Computed values

formula; symmetry; method; calculated smallest direct gap [eV]
AgCd2AlTe4; I-42m; r2SCAN; 1.39